Computed values

Compound	Space group	Functional	Result
FePt6Cu2	P42/mnm	r2SCAN+SOC	magnetocrystalline anisotropy energy per unit volume -1.51 MJ/m³; E$_{MAE}$ -1.2 meV per magnetic atom
Fe$_{12}$As$_{5}$	R32	r2SCAN+SOC	magnetocrystalline anisotropy energy per unit volume -0.11 MJ/m³; E$_{MAE}$ -0.012 meV per magnetic atom
NiCrN2	I-42d	r2SCAN+SOC	magnetocrystalline anisotropy energy per unit volume -0.40 MJ/m³; E$_{MAE}$ -0.051 meV per magnetic atom
GdHSe	P-6m2	r2SCAN+SOC	magnetocrystalline anisotropy energy per unit volume 0.12 MJ/m³; E$_{MAE}$ 0.039 meV per magnetic atom
Gd$_{2}$(C$_{3}$H$_{2}$O$_{6}$)$_{3}$·6H$_{2}$O	R32	r2SCAN+SOC	magnetocrystalline anisotropy energy per unit volume -0.012 MJ/m³; E$_{MAE}$ -0.021 meV per magnetic atom
TiTa$_{2}$Mn$_{3}$	P4/mmm	r2SCAN+SOC	magnetocrystalline anisotropy energy per unit volume -0.075 MJ/m³; E$_{MAE}$ -0.013 meV per magnetic atom
CrAgAu6	P4/mmm	r2SCAN+SOC	magnetocrystalline anisotropy energy per unit volume 0.40 MJ/m³; E$_{MAE}$ 0.34 meV per magnetic atom; anisotropy field 2.6 T; hardness parameter κ 1.85; theoretical maximum energy product 29 kJ/m³
CoNiCuGa	F$\bar{4}$3m	r2SCAN+SOC	magnetocrystalline anisotropy energy per unit volume 0.093 MJ/m³; E$_{MAE}$ 0.027 meV per magnetic atom
TiCoIr$_{6}$	P4/mmm	r2SCAN+SOC	magnetocrystalline anisotropy energy per unit volume 0.12 MJ/m³; E$_{MAE}$ 0.085 meV per magnetic atom
Hf$_{3}$Mn$_{2}$Co	Pmmm	r2SCAN+SOC	magnetocrystalline anisotropy energy per unit volume 2.11 MJ/m³; E$_{MAE}$ 0.64 meV per magnetic atom; anisotropy field 21 T; hardness parameter κ 6.56; theoretical maximum energy product 12 kJ/m³
Cr$_{2}$N	I4$_{1}$/amd	r2SCAN+SOC	magnetocrystalline anisotropy energy per unit volume -0.26 MJ/m³; E$_{MAE}$ -0.028 meV per magnetic atom
yavapaiite (KFe(SO$_{4}$)$_{2}$)	-	r2SCAN+SOC	magnetocrystalline anisotropy energy per unit volume 0.046 MJ/m³; E$_{MAE}$ 0.048 meV per magnetic atom
ordered FeGa$_{0.25}$Al$_{0.75}$	Pmmm	r2SCAN+SOC	magnetocrystalline anisotropy energy per unit volume 0.019 MJ/m³; E$_{MAE}$ 0.0030 meV per magnetic atom
Sc$_{4}$Co$_{2}$RuGa	R$\bar{3}$m	r2SCAN+SOC	magnetocrystalline anisotropy energy per unit volume 0.10 MJ/m³; E$_{MAE}$ 0.044 meV per magnetic atom
NiPt$_{5}$	C2/m	r2SCAN+SOC	magnetocrystalline anisotropy energy per unit volume 0.62 MJ/m³; E$_{MAE}$ 0.34 meV per magnetic atom; anisotropy field 4.2 T; hardness parameter κ 2.40; theoretical maximum energy product 27 kJ/m³
MFM-300(V(III)) (C$_{16}$H$_{8}$O$_{10}$V$_{2}$)	-	r2SCAN+SOC	magnetocrystalline anisotropy energy per unit volume -0.0003 MJ/m³; E$_{MAE}$ -0.0006 meV per magnetic atom
CoRhPt$_{2}$	P4mm	r2SCAN+SOC	magnetocrystalline anisotropy energy per unit volume 2.45 MJ/m³; E$_{MAE}$ 0.86 meV per magnetic atom; anisotropy field 7.6 T; hardness parameter κ 2.16; theoretical maximum energy product 131 kJ/m³
Li$_{2}$GdIO$_{6}$	R$\bar{3}$	r2SCAN+SOC	magnetocrystalline anisotropy energy per unit volume -0.10 MJ/m³; E$_{MAE}$ -0.074 meV per magnetic atom
Mn2ZnGe	P4/mmm	r2SCAN+SOC	magnetocrystalline anisotropy energy per unit volume -0.61 MJ/m³; E$_{MAE}$ -0.11 meV per magnetic atom
Sc$_{5}$Co$_{2}$RhIn$_{2}$	P4/mbm	r2SCAN+SOC	magnetocrystalline anisotropy energy per unit volume -0.16 MJ/m³; E$_{MAE}$ -0.092 meV per magnetic atom
Ti$_{3}$V$_{3}$Sb$_{2}$	R32	r2SCAN+SOC	magnetocrystalline anisotropy energy per unit volume 0.024 MJ/m³; E$_{MAE}$ 0.0066 meV per magnetic atom
Zr$_{6}$MnAg	I4/mmm	r2SCAN+SOC	magnetocrystalline anisotropy energy per unit volume 0.051 MJ/m³; E$_{MAE}$ 0.054 meV per magnetic atom
V$_{5}$Mo$_{4}$Pd	P4/mmm	r2SCAN+SOC	magnetocrystalline anisotropy energy per unit volume 0.078 MJ/m³; E$_{MAE}$ 0.035 meV per magnetic atom
Fe$_{6}$ZnGe	P$\bar{6}$m2	r2SCAN+SOC	magnetocrystalline anisotropy energy per unit volume -1.04 MJ/m³; E$_{MAE}$ -0.11 meV per magnetic atom